Calculations on the (11-20) wurtzite Si₀.₅Ge₀.₅ surface (P6₃mc, no. 186) (11.9 Å film with H-terminated surfaces) with hybrid DFT (HSE06) yield an IP of 4.89 eV. With r2SCAN+D3(BJ)-ATM, we obtain for vanadium(III) oxychloride (Pmmn, no. 59) (at a (001) biaxial strain of +1.5%) a highest spin magnetic moment among all atomic sites of 1.539 μB. As measured, unstrained VOCl (orthorhombic, Pmmn) has an ordered moment of 1.48 μB (for V, 4 K). Calculations on In2Ga2AlPAs4 (Cm) with DFT (PBEsol) yield a calculated electronic band gap of 0.36 eV. With DFT (PBE), we obtain for BaPt₂Sb₆Sr (Amm2, no. 38) a D_calc of 7.923 g/cm³, an average nearest-neighbor distance of 2.874 Å, a lattice parameter a of 7.497 Å, a unit-cell parameter b of 7.514 Å, a unit-cell edge length c of 10.01 Å and an average distance from Ba to its 18 nearest neighbors of 3.809 Å. With MEAM (force field), we obtain for Mn2FeCo5 (I4/mmm) a θD from the mean sound velocity of 350.0 K. With DFT (PBE), we obtain for MnPV (P4/nmm, no. 129) a lattice parameter a of 3.462 Å, a unit-cell edge length c of 6.063 Å, a D_calc of 6.255 g/cm³, an average nearest-neighbor distance of 2.363 Å and a separation of the closest pair of atoms of 2.344 Å. Calculations on niobium nitride (I4₁md, no. 109) with TPSS yield a calculated min. direct gap of 0.658 eV. Calculations on the (11-20) CGeSi₂ surface (P3m1, no. 156) (thickness t = 6.9 Å) with DFT (PBEsol) (remark: doubtful: the gap is so narrow that the bands may be crossed or inverted) yield a calculated electronic band gap of 0.08 eV. With PBE+D3(BJ), we obtain for Cu₃Sn (P6₃/mmc, no. 194) a N(E) within ~0.4 eV of EF of 0.262 states/eV per atom. With SCAN, we obtain for Ga substituting for Si in SrAlSi (P-6m2) (1 in 8) a N(E) within ~0.4 eV of EF of 0.357 states/eV per atom. Calculations on the (110) Al₇Co surface (P2/m, no. 10) (thickness t = 9.6 Å) with MEAM (force field) yield a surface energy per unit area of 0.67 J m-2. Calculations on V_Na× in hexagonal sodium bismuthide (P6₃/mmc, no. 194) (24-atom supercell) with r2SCAN0 yield a calculated energy of the lowest unoccupied state relative to the highest occupied state of 0.000 eV.